DFT results

zinc-blende ZnS(110) at 1 ML H2S (one per top Zn), a third of it split into SH and H, surface S atom (bonded to 2 H, and to Hf of the adsorbate; donating an H bond to S; 1.6 Å above the adsorbate-free surface's top heavy atom) beside reacted HfCl4 (turned into Cl4H2HfS (with H2S from the slab, on S and Zn)), 0.82 nm⁻² coverage by r2SCAN+rVV10 (remark: the surface is metastable, as it has a lower form; other products may be lower) → smallest bond length d(S–H) 1.34 Å, max. S-H bond distance 1.38 Å, S–Hf(ads) bond length 2.73 Å, H···S distance as donor D in D–H···S 2.21 Å